First-principles data

According to r2SCAN, dhcp Y [P63/mmc] has an absorption of a small sphere in water (400 to 700 nm) of 21 μm²/μm³ and an absorption of a small sphere in water (700 to 1350 nm) of 6.3 μm²/μm³. At the r2SCAN level, Ga6ZrSc2 [P6/mmm] shows an absorption of a small sphere in water (400 to 700 nm) of 11 μm²/μm³ and an absorption of a small sphere in water (700 to 1350 nm) of 5.2 μm²/μm³.